{"compound": "Al7Au3Pr", "space_group": "R-3c", "method": "r²SCAN", "R(450 nm) [%]": 56, "R(550 nm) [%]": 59, "R(633 nm) [%]": 59, "R(650 nm) [%]": 59}
{"compound": "Ca4Ti3SnSi4O20", "space_group": "P-1", "method": "r2SCAN shifted to the HSE06 gap", "real part of the refractive index at 589 nm with the electric field 40° off the b axis": 1.86, "RI at 589 nm (vibration direction 17° from a)": 1.89, "principal refractive index at 589 nm (axis inclined 26° to c)": 2.00}
{"compound": "CoIrNi14", "space_group": "Amm2", "method": "r²SCAN", "ΔHf [eV per atom]": 0.02}
{"compound": "NASICON-type AgHf2O12P3", "method": "r²SCAN", "electron occupation of the 4d subshell per silver atom": 10, "occupied Ag 4d band center relative to the valence band maximum [eV]": -0.88, "electron occupation of the 5d subshell per hafnium atom": 1.7, "occupied Hf 5d band center relative to the valence band maximum [eV]": -4.64, "electron occupation of the 3p subshell per phosphorus atom": 1.0, "occupied P 3p band center relative to the valence band maximum [eV]": -5.73}
{"compound": "C14H18CoN12O8", "space_group": "P-1", "method": "r2SCAN+rVV10", "elastic constant C44 [GPa]": 13.6, "elastic constant C55 [GPa]": 6.3, "elastic constant C66 [GPa]": 14.2, "elastic constant C14 [GPa]": -0.4, "elastic constant C15 [GPa]": -1.6, "elastic constant C16 [GPa]": -5.1}
{"compound": "Cs2MoSe4", "space_group": "Pnma", "method": "r2SCAN + spin-orbit coupling", "spin splitting ΔEVB [meV]": 0.00, "spin-splitting parameter α of the valence band [eV Å]": 0.00, "spin-orbit-induced spin splitting in the conduction band [meV]": 0.00, "spin-splitting coefficient αCB [eV Å]": 0.00}
{"compound": "LaPtRh", "space_group": "Imma", "method": "r²SCAN", "DOS(EF) (with SOC) [per eV per atom]": 0.61, "SOC-corrected cohesive energy [eV per atom]": 5.72}
{"compound": "S19Sm10", "space_group": "P4_2/n", "method": "HSE", "remark": "4f levels left out", "calculated energy gap [eV]": 1.18}
{"compound": "GeMgZn4", "space_group": "F-43m", "method": "r²SCAN", "R(450 nm) [%]": 82, "R(550 nm) [%]": 83, "R(633 nm) [%]": 83, "R(650 nm) [%]": 83}
{"compound": "VOF3", "space_group": "Cm", "method": "r2SCAN+rVV10", "hole eff. mass (27° from [10−1]) [m₀]": 26, "hole effective mass along b [m₀]": 33}
{"compound": "Ni(SO4)2", "space_group": "C2/m", "method": "r2SCAN+U+rVV10", "average atomic basin volume of nickel from Bader analysis [Å3]": 7.4, "average atomic basin volume of sulfur from Bader analysis [Å3]": 3.6, "average atomic basin volume of oxygen from Bader analysis [Å3]": 14.8}
{"compound": "RbSbTe2", "space_group": "R-3m", "method": "r2SCAN+rVV10 shifted to the HSE06 gap", "calculated onset energy in excess of the band gap Eg [eV]": 0.46, "threshold energy for direct absorption of 10 per micrometer [eV]": 1.88, "direct-transition absorption coefficient α(589 nm) [per μm]": 18, "maximum theoretical PV efficiency for a 0.5-micrometer-thick absorber (direct absorption only) [%]": 19.4}
{"compound": "Al2Br2I6Mn", "space_group": "C2/m", "method": "r2SCAN+U+rVV10", "electron density-of-states effective mass [m₀]": 2.0, "conduction-band effective DOS at 300 K [per cm³]": 6.9e+19, "ΔE to next CB (same spin) [eV]": 0.12, "effective mass of a hole (m*h) [m₀]": 1.9, "hole DOS mass mdh [m₀]": 3.2, "effective density of states in the valence band at 300 K [per cm³]": 1.4e+20}
{"compound": "manganese tetraphosphide", "space_group": "Cc", "method": "r2SCAN + spin-orbit coupling", "spin splitting ΔEVB [meV]": 3, "spin-splitting parameter α of the valence band [eV Å]": 0.06, "spin-orbit-induced spin splitting in the conduction band [meV]": 4}
{"compound": "Cl8O2Si3", "space_group": "Pnma", "method": "r2SCAN+rVV10", "average atomic basin volume of silicon from Bader analysis [Å3]": 3.7, "average atomic basin volume of oxygen from Bader analysis [Å3]": 17.6, "average atomic basin volume of chlorine from Bader analysis [Å3]": 34.7}
{"compound": "Cu4Sb2Sr", "space_group": "R-3m", "method": "r²SCAN", "small-sphere absorption in water over the 400–700 nm range [μm²/μm³]": 13, "small-sphere absorption in water over the 700–1350 nm range [μm²/μm³]": 5.6}